Computed values

rocksalt CdS (Fm-3m), (001) surface plane, slab thickness = 10.8 Å by LDA → specific surface energy 0.47 J/m²
HfZr5Au2Ag intermetallic (Fmm2), (100) surface plane, slab thickness = 4.6 Å by LDA (remark: doubtful: it includes the strain energy of another functional's geometry) → specific surface energy 2.05 J/m²
Sn3SiGe2C6 (Cm), (010) surface plane, slab thickness = 5.1 Å by GGA-PBE → specific surface energy 1.58 J/m²
VCo2Sn (Fm-3m), (110) surface, 8.4 Å film by GGA-PBEsol → specific surface energy 1.61 J/m²
AuCuSn2 (P-3m1), (11-20) surface, 8.6 Å film by GGA-PBE → specific surface energy 0.69 J/m²
Ni3Al4 intermetallic (C2/m), (001) surface plane, slab thickness = 4.6 Å by GGA-PBEsol (remark: doubtful: it includes the strain energy of another functional's geometry) → specific surface energy 1.44 J/m²
ordered PbS0.5Se0.5 (R-3m), (11-20) surface plane, slab thickness = 10.6 Å by GGA-PBEsol → specific surface energy 0.52 J/m²
AlB2-type ZrB2, (11-20) surface plane, slab thickness = 6.3 Å by RPBE (remark: doubtful: it includes the strain energy of another functional's geometry) → specific surface energy 3.32 J/m²
Pb2CGe (R3m), (11-20) surface, 9.9 Å film by PET-OMat-S (machine-learned potential) → specific surface energy 0.66 J/m²
FeTa2O6 (P42/mnm), (100) surface, 7.2 Å film by PET-OMat-S (machine-learned potential) → specific surface energy 0.93 J/m²
bcc Ta, (111) surface plane, slab thickness = 4.7 Å by LDA (remark: doubtful: it includes the strain energy of another functional's geometry) → specific surface energy 3.08 J/m²; vs observed: Ta (Im-3m): mean surface energy 2.5 J/m² (solid-vapor, at the melting point)
manganese palladium germanide MnPdGe (P-62m), (10-10) surface plane, slab thickness = 10.2 Å by r²SCAN (remark: doubtful: it includes the strain energy of another functional's geometry) → specific surface energy 1.29 J/m²
face-centered cubic Pt, (001) surface plane, slab thickness = 15.7 Å by GGA-PBEsol → specific surface energy 2.21 J/m²; vs observed: Pt (Fm-3m): mean surface energy 2.28 J/m² (at the melting point)
monoclinic LaTaO4, (001) surface plane, slab thickness = 3.8 Å by SevenNet-0 (machine-learned potential) → specific surface energy 0.67 J/m²
manganese nickel oxide Mn2NiO3 (P-3m1), (10-10) surface plane, slab thickness = 8.0 Å by rigid-ion Morse (force field) → specific surface energy 2.45 J/m²
hexagonal NiSe (P63/mmc), (10-10) surface, 9.5 Å film by BLYP → specific surface energy 0.33 J/m²